First-principles data

cubic zinc-blende GaN with 8.33% of the cations substituted by Zn and 8.33% by Hf, zero pressure, one Ga40Zn4Hf4N48 SQS by r2SCAN+rVV10 -> ECN(Ga) 4.0, mean bond length around Ga 1.949 Å, ECN(Hf) 4.0, mean bond length around Hf 2.035 Å, ECN(Zn) 4.0, mean bond length around Zn 2.027 Å
GaN (wurtzite), Sc content 33.3% of cation sites, zero pressure, one Ga32Sc16N48 SQS by r2SCAN+rVV10 -> ECN(Ga) 4.0, mean bond length around Ga 1.959 Å, ECN(Sc) 4.0, mean bond length around Sc 2.077 Å, ECN(N) 3.9, mean bond length around N 1.991 Å
rutile TiO2 supercell (8 formula units) with 2 Ga and 2 Sb substituting for Ti atoms, lowest arrangement found, stress-free, space group Cmmm by r2SCAN+rVV10 (remark: not checked against measurements) -> effective co-ordination number of gallium 6, Δr_max(Ga) from the ideal site 0.00 Å, mean bond distance around Sb 1.981 Å, shortest nearest-neighbour bond length at Sb sites 1.974 Å, effective co-ordination number of antimony 6, Δr_max(Sb) from the ideal site 0.00 Å
cubic rocksalt (B1) GaN with magnesium and zirconium substituting 16.7% and 16.7% of the cations, respectively, zero pressure, one Ga32Mg8Zr8N48 SQS by r2SCAN+rVV10 -> ECN(Ga) 5.8, mean bond length around Ga 2.127 Å, ECN(Zr) 5.9, mean bond length around Zr 2.188 Å, ECN(Mg) 5.8, mean bond length around Mg 2.193 Å
antipolar Pbca ZrO2 co-doped with 3.12% Ga and 3.12% Sc on the cation sublattice and charge-compensated by 1.56% vacancies on the O sublattice, zero pressure, one Zr30GaScO63 SQS by r2SCAN+rVV10 -> ECN(Ga) 5.0, mean bond length around Ga 1.970 Å, ECN(Zr) 6.7, mean bond length around Zr 2.145 Å, ECN(Sc) 6.8, mean bond length around Sc 2.178 Å
tetragonal (P42/nmc) Hf0.5Zr0.5O2:Ga,F with Ga at a cation-site fraction of 6.25% and F at an anion-site fraction of 3.12%, zero pressure, one Hf15Zr15Ga2O62F2 SQS by r2SCAN+rVV10 -> ECN(Ga) 4.4, mean bond length around Ga 1.896 Å, ECN(Hf) 6.4, mean bond length around Hf 2.124 Å, ECN(Zr) 6.6, mean bond length around Zr 2.144 Å
GaN (wurtzite), Y content 33.3% of cation sites, (0001) thin film under -3% biaxial strain, one quasirandom Ga32Y16N48 supercell by r2SCAN+rVV10 -> ECN(Ga) 4.0, mean bond length around Ga 1.954 Å, ECN(Y) 4.0, mean bond length around Y 2.214 Å, ECN(N) 3.6, mean bond length around N 2.000 Å
cubic rocksalt (B1) GaN with calcium and zirconium substituting 16.7% and 16.7% of the cations, respectively, zero pressure, one Ga32Ca8Zr8N48 SQS by r2SCAN+rVV10 -> ECN(Ga) 4.2, mean bond length around Ga 2.033 Å, ECN(Zr) 5.4, mean bond length around Zr 2.194 Å, ECN(Ca) 5.6, mean bond length around Ca 2.404 Å
layered hexagonal (held flat) GaN with Mg on 8.33% of the cation sites and Si on 8.33% of the cation sites, stress-free, one quasi-random Ga40Mg4Si4N48 cell by r2SCAN+rVV10 -> ECN(Ga) 3.7, mean bond length around Ga 1.952 Å, ECN(Mg) 4.1, mean bond length around Mg 2.055 Å, ECN(Si) 4.0, mean bond length around Si 1.818 Å
sphalerite-type GaN with La occupying 33.3% of the cation sublattice, zero pressure, one Ga32La16N48 SQS by r2SCAN+rVV10 -> ECN(Ga) 3.9, mean bond length around Ga 1.978 Å, ECN(La) 4.0, mean bond length around La 2.375 Å, ECN(N) 3.2, mean bond length around N 2.016 Å
zinc blende GaN with Ca on 8.33% of the cation sites and Zr on 8.33% of the cation sites, stress-free, one quasi-random Ga40Ca4Zr4N48 cell by r2SCAN+rVV10 -> ECN(Ga) 4.0, mean bond length around Ga 1.956 Å, ECN(Zr) 4.0, mean bond length around Zr 2.059 Å, ECN(Ca) 4.0, mean bond length around Ca 2.262 Å
sphalerite-type GaN with Y occupying 33.3% of the cation sublattice, zero pressure, one Ga32Y16N48 SQS by r2SCAN+rVV10 -> ECN(Ga) 4.0, mean bond length around Ga 1.974 Å, ECN(Y) 4.0, mean bond length around Y 2.226 Å, ECN(N) 3.6, mean bond length around N 2.022 Å
AlN (wurtzite), Ga content 66.7% of cation sites, zero pressure, one Ga32Al16N48 SQS by r2SCAN+rVV10 -> ECN(Ga) 4.0, mean bond length around Ga 1.943 Å, ECN(Al) 4.0, mean bond length around Al 1.892 Å, ECN(N) 4.0, mean bond length around N 1.924 Å
halite-type Ga0.75Sc0.25N with lutetium replacing 8.33% of the host cations, zero pressure, one Ga32Sc12Lu4N48 SQS by r2SCAN+rVV10 -> ECN(Ga) 5.9, mean bond length around Ga 2.139 Å, ECN(Sc) 5.9, mean bond length around Sc 2.201 Å, ECN(Lu) 5.9, mean bond length around Lu 2.252 Å
Ga-doped rutile TiO2 with 4 Ga replacing Ti and 2 O vacancies per 8 formula units, energetically preferred among sampled configurations, mechanically free, P1 structure by r2SCAN+rVV10 (remark: not checked against measurements; the rutile cell is probably only metastable) -> effective co-ordination number of gallium 4.7, Δr_max(Ga) from the ideal site 0.56 Å, Δr_max(O) from the ideal site 0.50 Å
Ga-substituted m-phase ZrO2 (P21/c) with a Ga cation fraction of 12.5% and a compensating O-vacancy fraction of 3.12%, zero pressure, one Zr28Ga4O62 SQS by r2SCAN+rVV10 -> ECN(Ga) 5.5, mean bond length around Ga 1.994 Å, ECN(Zr) 6.5, mean bond length around Zr 2.131 Å, ECN(O) 3.3, mean bond length around O 2.113 Å
ZrO2 in the tetragonal P42/nmc phase with 3.12% gallium and 3.12% niobium substitution on the cation sublattice, zero pressure, one Zr30GaNbO64 SQS by r2SCAN+rVV10 -> ECN(Ga) 4.0, mean bond length around Ga 1.898 Å, ECN(Zr) 6.6, mean bond length around Zr 2.149 Å, ECN(Nb) 4.5, mean bond length around Nb 1.940 Å
wurtzite GaN with Mg on 16.7% of the cation sites and Si on 16.7% of the cation sites, stress-free, one quasi-random Ga32Mg8Si8N48 cell by r2SCAN+rVV10 -> ECN(Ga) 3.9, mean bond length around Ga 1.938 Å, ECN(Mg) 3.9, mean bond length around Mg 2.033 Å, ECN(Si) 3.9, mean bond length around Si 1.773 Å
GaN (wurtzite), Nd content 8.33% of cation sites, zero pressure, one Ga44Nd4N48 SQS by r2SCAN+rVV10 -> ECN(Ga) 4.0, mean bond length around Ga 1.954 Å, ECN(Nd) 4.0, mean bond length around Nd 2.282 Å, ECN(N) 3.8, mean bond length around N 1.961 Å
Ga-substituted polar orthorhombic Hf0.5Zr0.5O2 with Ga on 6.25% of cation sites and 1.56% of the O sites vacant to compensate it, (001) thin film under +1% biaxial strain, one quasirandom Hf15Zr15Ga2O63 supercell by r2SCAN+rVV10 -> ECN(Ga) 4.8, mean bond length around Ga 1.959 Å, ECN(Hf) 6.6, mean bond length around Hf 2.132 Å, ECN(Zr) 6.5, mean bond length around Zr 2.141 Å
zinc blende GaN with Ca on 16.7% of the cation sites and Ta on 8.33% of the cation sites, stress-free, one quasi-random Ga36Ca8Ta4N48 cell by r2SCAN+rVV10 -> ECN(Ga) 3.9, mean bond length around Ga 1.956 Å, ECN(Ta) 3.9, mean bond length around Ta 1.948 Å, ECN(Ca) 3.9, mean bond length around Ca 2.264 Å
Sc-doped layered hexagonal GaN (25% of cation sites, layers held flat), +2% biaxial strain relative to the wurtzite phase's (0001) plane, one Ga36Sc12N48 SQS cell by r2SCAN+rVV10 -> ECN(Ga) 3.3, mean bond length around Ga 1.910 Å, ECN(Sc) 4.3, mean bond length around Sc 2.081 Å, ECN(N) 3.4, mean bond length around N 1.946 Å
tetragonal (P42/nmc) Hf0.5Zr0.5O2 with Ga on 12.5% of the cation sites and Ta on 12.5% of the cation sites, stress-free, one quasi-random Hf12Zr12Ga4Ta4O64 cell by r2SCAN+rVV10 -> ECN(Ga) 4.5, mean bond length around Ga 1.916 Å, ECN(Hf) 6.4, mean bond length around Hf 2.119 Å, ECN(Zr) 6.2, mean bond length around Zr 2.127 Å
halite-type Ga0.75Sc0.25N with gadolinium replacing 4.17% of the host cations, zero pressure, one Ga34Sc12Gd2N48 SQS by r2SCAN+rVV10 -> ECN(Ga) 5.9, mean bond length around Ga 2.136 Å, ECN(Sc) 5.9, mean bond length around Sc 2.199 Å, ECN(Gd) 5.9, mean bond length around Gd 2.296 Å
wurtzite polymorph of GaN, (0001) film, εxx = εyy = +3% by r2SCAN+rVV10 -> ECN(Ga) 4.0, mean bond length around Ga 1.974 Å, ECN(N) 4.0, mean bond length around N 1.974 Å
halite-type GaN with scandium replacing 29.2% of the host cations, zero pressure, one Ga34Sc14N48 SQS by r2SCAN+rVV10 -> ECN(Ga) 5.9, mean bond length around Ga 2.128 Å, ECN(Sc) 5.9, mean bond length around Sc 2.193 Å, ECN(N) 5.9, mean bond length around N 2.145 Å
cubic zinc-blende GaN with 12.5% of the cations substituted by Mg and 12.5% by Zr, zero pressure, one Ga36Mg6Zr6N48 SQS by r2SCAN+rVV10 -> ECN(Ga) 4.0, mean bond length around Ga 1.955 Å, ECN(Zr) 4.0, mean bond length around Zr 2.057 Å, ECN(Mg) 4.0, mean bond length around Mg 2.056 Å
GaN with dual cation substitution by Ca (33.3%) and Ta (16.7%) in the layered-hexagonal (h-BN-type) phase, layers held planar, zero pressure, one Ga24Ca16Ta8N48 SQS by r2SCAN+rVV10 -> ECN(Ga) 4.0, mean bond length around Ga 2.007 Å, ECN(Ta) 4.5, mean bond length around Ta 2.022 Å, ECN(Ca) 4.8, mean bond length around Ca 2.326 Å
antipolar Pbca Hf0.5Zr0.5O2 co-doped with 6.25% Ga and 6.25% Sc on the cation sublattice and charge-compensated by 3.12% vacancies on the O sublattice, zero pressure, one Hf14Zr14Ga2Sc2O62 SQS by r2SCAN+rVV10 -> ECN(Ga) 5.5, mean bond length around Ga 1.991 Å, ECN(Hf) 6.7, mean bond length around Hf 2.124 Å, ECN(Zr) 6.6, mean bond length around Zr 2.137 Å
wurtzite-structure GaN containing 8.33 at.% magnesium and 8.33 at.% titanium relative to total cations, (0001) thin film under +2% biaxial strain, one quasirandom Ga40Mg4Ti4N48 supercell by r2SCAN+rVV10 -> ECN(Ga) 4.0, mean bond length around Ga 1.963 Å, ECN(Mg) 4.0, mean bond length around Mg 2.072 Å, ECN(Ti) 3.9, mean bond length around Ti 1.943 Å
polar orthorhombic (space group No. 29) Hf0.5Zr0.5O2 co-substituted with La (3.12% of cation sites) and Ga (3.12% of cation sites) plus compensating O-site vacancies (1.56% of O sites), zero pressure, one Hf15Zr15LaGaO63 SQS by r2SCAN+rVV10 -> ECN(Ga) 4.8, mean bond length around Ga 1.969 Å, ECN(O) 3.3, mean bond length around O 2.132 Å
GaN with dual cation substitution by Ca (16.7%) and Ge (16.7%) in the layered-hexagonal (h-BN-type) phase, layers held planar, zero pressure, one Ga32Ca8Ge8N48 SQS by r2SCAN+rVV10 -> ECN(Ga) 3.8, mean bond length around Ga 1.976 Å, ECN(Ca) 4.7, mean bond length around Ca 2.270 Å, ECN(Ge) 4.0, mean bond length around Ge 1.923 Å